First-principles data

r²SCAN run on SnInRh2(100) surface (I4/mmm), 8.7 Å slab finished: surface formation energy = 0.96 J/m2
GFN1-xTB (tight binding) run on PtNbS4 (P2/m) (remark: doubtful: the cell and its end members may not have kept one structure) finished: alloy formation enthalpy from the P-3m1 parent compounds PtS2 and NbS2 = -107.3 meV atom⁻¹
r²SCAN run on ytterbium disilicate, (110)-oriented film, t ≈ 11 Å, outermost O atoms replaced with Se (remark: 4f levels left out) finished: ionization potential = 6.85 eV
HSE run on ZnLiFrPo2(100) surface (I-4m2), 9.1 Å slab finished: calculated electronic band gap = 1.55 eV
HSE run on MnInI3 (C2/m) (remark: not the ground state) finished: largest single-site spin moment (m_max) = 4.479 Bohr magnetons
HSE run on 3R-copper indium oxide, Se(O) center, site fraction 1/14 finished: calculated largest Eg near the Fermi energy = 1.690 eV, calculated energy gap between occupied and unoccupied states = 1.690 eV
MACE-MPA-0 (machine-learned potential) run on Al5Ni3Co2 (C2/m) finished: formation energy = -0.63 eV/atom
r²SCAN run on SrB2C2(100) surface (P4/mbm), 13.5 Å slab finished: EA = 3.98 eV
PET-OMat-S (machine-learned potential) run on ferric vanadate-IV(001) surface, 4.8 Å slab (remark: not the ground state) finished: surface formation energy = 0.62 J/m2
r²SCAN run on ZnCoZrSc (F-43m), Ta(Sc) center, site fraction 1/8 finished: unit-cell parameter a = 6.505 Å, relative change in mean atomic volume = 2.179 %
HSE run on Sn2CdPb2S5 (C2/m), S(i)^0 center, 30-atom simulation cell finished: maximum atomic displacement in the host lattice = 0.826 Å
r²SCAN run on TaLaBa2O6 (C2/m), Sr(La) center, site fraction 1/4 finished: unit-cell parameter a = 10.52 Å, unit-cell edge length b = 6.093 Å, c lattice constant = 6.176 Å, average bond length at the dopant site (6 nearest neighbors) = 2.438 Å, relative change in mean atomic volume = 0.240 %
r²SCAN run on PbSnS2 (Pmmn), (100) surface, 8.2 Å film finished: EA = 3.39 eV
HSE run on Ni2SeTe2(010) surface (P-1), 10.6 Å slab finished: calculated electronic band gap = 0.00 eV
MACE-MPA-0 (machine-learned potential) run on InGeGaTe3 (P3m1) finished: C44 = 24.46 GPa, Poisson's ratio (Voigt–Reuss–Hill average) = 0.293, longitudinal wave velocity of the polycrystalline aggregate = 3.317 km/s, polycrystalline shear wave velocity = 1.794 km/s, Debye temperature from elastic wave velocities = 196.1 K
SOGGA run on As2OSe2 (C2/m) (remark: doubtful: it includes the strain energy of another functional's geometry) finished: formation energy = -0.41 eV/atom